When AlAs3Ga2 (space group Cmc2_1) (Cmc21 order with 33% unlike pairs) is calculated with r2SCAN, the computed lowest direct bandgap is 1.356 eV.